Calculated properties

According to PET-OMAD-S (machine-learned potential), the (110) facet of Cs2Au2Br3Cl3 in #42 (4.0 Å thick) has a surface energy σ of 0.08 J/m2. At the SevenNet-0 (machine-learned potential) level, the (100) facet of ordered Ta0.2Nb0.8Ru in #12 (19.9 Å thick) shows a surface energy σ of 1.52 J/m2. At the GGA-PBE level, the (100) facet of TiAl4 in #12 (7.2 Å thick) shows a surface energy σ of 1.37 J/m2. At the MACE-MPA-0 (machine-learned potential) level, the (110) facet of NbP in #109 (7.0 Å thick) shows a surface energy σ of 1.86 J/m2.